- rearranged form of bare monoclinic HfO2(001), after replacing 2.8 O per nm² by 2 F each, reaction O(surface) + F2(g) → 2 F(surface) + 1/2 O2(g), 1.05 nm² cell: RPBE//r²SCAN+rVV10 (remark: not checked against measurements) avg. reaction energy, zero to current coverage -5.17 eV
- an adatom of Pt on free-standing monolayer InSe: r²SCAN+rVV10 lowest-energy charge state for a mid-gap Fermi level 0.00 e